DFT results

Task: estimate the PBE0-D3(BJ)//ωB97X-D3(BJ) result for the gas-phase dissociative electron attachment e⁻ + GaMe2(iPr-amd) → GaMe2 + iPr-amd⁻ (iPr-amd: N,N'-diisopropylacetamidinato) (remark: not checked against measurements).
Answer: thermochemical reaction threshold ΔE(0 K) 2.39 eV